Simulation summary

Compound; Case; Theory; Remark; Result
amorphous SiO2 with a surface OH density of 4.1 nm⁻²; etch step (*O)3SiF + H2S(g) → (*O)2SiF(SH) + *OH (H2S breaking the Si-O back bond), at the Si that starts bonded to F at 1.58, O at 1.60, O at 1.61 and O at 1.63 Å, whose 1.63 Å bond breaks, 1.45 nm² cell; transition-state theory on HSE06-D3(BJ)//r²SCAN+rVV10 with a ωB97M-V cluster correction; "r2SCAN+rVV10 missed its lab check on barriers; one patch of a glass that a learned potential made; one site of one small amorphous model; the reference surface relaxed to a lower form; the surface is metastable, as it has a lower form"; "log10 of the reaction rate per free site in s⁻¹ from the gas phase at 1 Torr and 25 °C -26.4; log10 of the reaction rate per free site in s⁻¹ from the gas phase at 1 Torr and 250 °C -14.3; log10 of the reaction rate per free site in s⁻¹ from the gas phase at 1 Torr and 600 °C -7.6; log10 of the rate constant in s⁻¹ for reaction from the adsorbed state at 25 °C -23.0; log10 of the rate constant in s⁻¹ for reaction from the adsorbed state at 250 °C -8.2; log10 of the rate constant in s⁻¹ for reaction from the adsorbed state at 600 °C -0.3"
Si(100)-(2×1) slab fully F-capped at the dimers, one F per dimer atom; "etch step (*Ge)(*Si)(*SiF)SiF + HF(g) → (*Ge)(*Si)SiF2 + *SiHF (HF breaking the Si-Si dimer bond; Ge in place of one of the site's Si neighbours), 1.18 nm² cell"; transition-state theory on HSE06-D3(BJ)//r²SCAN+rVV10; r2SCAN+rVV10 missed its lab check on barriers; "log10 of the reaction rate per free site (s⁻¹) from the gas at 1 Torr and 25 °C -18.2; log10 of the reaction rate per free site (s⁻¹) from the gas at 1 Torr and 250 °C -9.0; log10 of the reaction rate per free site (s⁻¹) from the gas at 1 Torr and 600 °C -4.0; log10 of the rate constant (s⁻¹) from the adsorbed state at 25 °C -13.4; log10 of the rate constant (s⁻¹) from the adsorbed state at 250 °C -2.3; log10 of the rate constant (s⁻¹) from the adsorbed state at 600 °C 3.6"
H-covered Si(001)-2×1; reaction SiCl2(g) + H* → SiHCl2* (insertion in a surface bond) at a surface Ge atom next to Ge, 2.36 nm² cell; transition-state theory on r²SCAN+rVV10; not checked against measurements; "log10 of the reaction rate per free site in s⁻¹ from the gas at 1 Torr and 400 °C 1.4; log10 of the reaction rate per free site in s⁻¹ from the gas at 1 Torr and 600 °C 1.5; log10 of the reaction rate per free site in s⁻¹ from the gas at 1 Torr and 800 °C 1.6; log10 of the reaction rate per free site in s⁻¹ from the gas at 1 Torr and 1000 °C 1.7; log10 of the rate constant in s⁻¹ from the adsorbed state at 400 °C 8.4; log10 of the rate constant in s⁻¹ from the adsorbed state at 600 °C 9.4"
Cl-covered Ge(111); "reaction AsH3(g) + Cl* → AsH2* + HCl(g) (exchange with a surface group; the two bonds swap partners) at a surface Ge atom, 1.25 nm² cell"; transition-state theory on RPBE//r²SCAN+rVV10; not checked against measurements; "log10 of the reaction rate per free site in s⁻¹ from the gas at 1 Torr and 300 °C -20.1; log10 of the reaction rate per free site in s⁻¹ from the gas at 1 Torr and 400 °C -16.8; log10 of the reaction rate per free site in s⁻¹ from the gas at 1 Torr and 500 °C -14.4"
β-Si3N4 (0001) slab with 6.0 surface NH2 and 6.0 surface NH per square nanometer; "etch step (*N)Si(OH)3 + HCOOH(g) → *NH + Si(OCHO)(OH)3(g) (HCOOH breaking the last Si-N back bond; once the site has reacted with 2 H2O), 1.50 nm² cell"; transition-state theory on RPBE//r²SCAN+rVV10; r2SCAN+rVV10 missed its lab check on barriers; "log10 of the reaction rate per free site (s⁻¹) from the gas at 1 Torr and 250 °C -13.6; log10 of the reaction rate per free site (s⁻¹) from the gas at 1 Torr and 600 °C -8.1; log10 of the rate constant (s⁻¹) from the adsorbed state at 25 °C -17.8; log10 of the rate constant (s⁻¹) from the adsorbed state at 250 °C -5.0; log10 of the rate constant (s⁻¹) from the adsorbed state at 600 °C 1.9"